DFT results

## RhCu2Ag2 [C2/m]
optB88-vdW results
atomic volume: 15 Å³ per atom

## TiAuIn2 [P4/mmm]
rev-vdW-DF2 results
atomic volume: 19 Å³ per atom

## NbGaBr6 [R-3]
TM results
atomic volume: 30 Å³ per atom

## cobalt nitride (Co8N) [Fm-3m]
r2SCAN results
atomic volume: 10 Å³ per atom